DFT results

With hybrid DFT (HSE06), we obtain for C(As) in GaAs (gallium arsenide) (charge -1) a distance from C to Ga (the 4 nearest Ga) of 2.06 Å and a stretching force constant between C and Ga (the 4 nearest Ga) of 6.8 eV/Å².